First-principles data

orthorhombic BaAu2SiSe4 in I222; LAK; formation energy from the elements: -0.9 eV/atom
orthorhombic Sc3BiTe2 in Immm; rSCAN (remark: doubtful: it includes the strain energy of another functional's geometry); formation energy from the elements: -1.1 eV/atom
PbCdTe2 in R3m; HSE03; calculated band-gap energy: 1.3 eV
tetragonal Au2WS4 in I-42m; DFT (LDA); C13: 24.28 GPa; C33: 38.26 GPa; C44: 21.66 GPa; Hill-averaged Poisson ratio: 0.251
triclinic Mg2MnN3 in P-1, -3% uniaxial strain along [001], other dimensions held; DFT-PBEsol; largest on-site spin moment: 0.898 Bohr magnetons; E_strain: 8.273 meV per atom; uniaxial tensile stress (negative in compression): -7.458 GPa
tetragonal RhPd8 in I4/mmm; SCAN+rVV10; electronic DOS in a window of about ±0.2 eV centered on the Fermi energy: 2.073 states/eV per atom
Zn4HgS2Te3 in Cm; MACE-MPA-0 (machine-learned potential); K_0: 46 GPa
tetragonal V2PdCu in P4/mmm; PET-OMat-S (machine-learned potential) (remark: without LO-TO splitting); highest phonon wavenumber at q = 0 (without LO–TO splitting): 248 cm⁻¹